Simulation summary

With transition-state theory on ωB97M-V//r2SCAN+rVV10, we obtain for (dimethylamino)dimethyl(octyl)silane adsorbed on SiOCH model surface of methylated a-SiO2 (2.8 Si-CH3/nm², 1.4 OH/nm²) (2.90 nm² slab cell, gas phase at 10 Pa) (remark: not checked against measurements; one patch of a glass that a learned potential made; the slab may have a lower form) a lg θeq for molecular adsorption at 250 °C, with no reactions considered of -6.5.